DFT results

Q: What does DFT (r2SCAN) give for AgTa(BO3)2 (R-3, No. 148)?
A: The volume is 11.2 A^3/atom.

Q: What does hybrid DFT (HSE06) give for PbB2O3F2 (P31m, No. 157)?
A: The volume is 10.8 A^3/atom.

Q: What does DFT (r2SCAN) give for Li4CoO4 (Cmcm, No. 63)?
A: The volume is 9.6 A^3/atom.

Task: estimate the DFT (r2SCAN) result for Cr2Be3Si (P63/mmc) (no spin).
Answer: volume 9.4 A^3/atom